Simulation summary

crystal & system & theory & remark & relative energy vs. surface O [eV] \\
\hline
oxygen interstitial in the subsurface region of Ru(10-11) & O adlayer at 10.6 at./nm² (7 at./cell), most weakly held atom buried at its energetically preferred site no more than 2.15 Å down, rest of the layer still on the surface & r2SCAN+rVV10 on rescaled rev-vdW-DF2 geometries & the same calculation in rev-vdW-DF2 missed its lab check on pure metals; a host atom moved far off its site & 2.23 \\